Calculations on a Zn atom (bonded to 4 O at 1.96 to 2.01 Å) in non-crystalline InGaZnO4 formed by cooling at 270 kelvin per picosecond (pristine structure from quench run 6) with r2SCAN (remark: such values missed their lab check; a learned potential made the glass) yield a ⁶⁷Zn quadrupole coupling C_Q (eQV_zz/h) of 24.5 MHz and an EFG asymmetry parameter η of 0.60. With r2SCAN, we obtain for a Zn atom (bonded to 4 O; 3.59 Å from the defect) at an O vacancy (charge 0; the missing O was bonded to 3 Ga; nearest metals Ga at 1.4 Å, Ga at 1.6 Å, Ga at 3.3 Å, Zn at 3.3 Å and Zn at 3.3 Å) in amorphous In-Ga-Zn oxide (In:Ga:Zn = 1:3:2) (remark: such values missed their lab check; a learned potential made the glass) a ⁶⁷Zn quadrupole coupling C_Q (eQV_zz/h) of -9.7 MHz and an EFG asymmetry parameter η of 0.19.